Computed values

MgGd3O (magnesium gadolinium oxide) (space group Pm-3m) / DFT-r2SCAN (remark: not the ground state) / bulk modulus B 66 GPa
ordered Ta2CSi0.5Ge0.5 (space group P-6m2) / DFT-HSE06 / bulk modulus B 233 GPa